Calculated properties

rev-vdW-DF2 gives CHCHCHCCCHO on Rh(211) a shortest bond from adsorbate C to surface Rh of 2.02 Å, a shortest bond from adsorbate O to surface Rh of 2.15 Å, a longest C-C bond length within the adsorbate of 1.47 Å and a C-O bond length within the adsorbate of 1.26 Å.